Calculated properties

r²SCAN+rVV10 run on amorphous Al2O3 with 7.2 OH per nm², C atom (bonded to 2 H, C and S) of intact adsorbed HexSH, coverage 0.45 per nm² (remark: one small patch, and a learned potential made the glass; the surface is metastable, as it has a lower form) finished: C–H bond length = 1.09 angstrom, carbon–carbon bond length = 1.52 angstrom, C–S bond length = 1.82 angstrom, z − z(top heavy atom of the adsorbate-free surface) = 1.2 angstrom
r²SCAN+rVV10 run on bare β-Si3N4(0001), C atom (bonded to 3 H and C; C-C 1.52 Å) of intact adsorbed Ru(EtCp)2, coverage 0.67 per nm² (remark: the surface is metastable, as it has a lower form; partly dissociated, with a bond stretched by over 18%) finished: C–H bond length = 1.09 angstrom, z − z(top heavy atom of the adsorbate-free surface) = 5.8 angstrom
r²SCAN+rVV10 run on adsorbate-free hexagonal La2O3(0001), C atom (bonded to 2 H, C and S) of intact adsorbed EtSH, coverage 0.83 × 10¹⁴ cm⁻² (remark: at best metastable, as a reacted form is lower) finished: C–H bond length = 1.09 angstrom, carbon–carbon bond length = 1.52 angstrom, C–S bond length = 1.83 angstrom, z − z(top heavy atom of the adsorbate-free surface) = 2.7 angstrom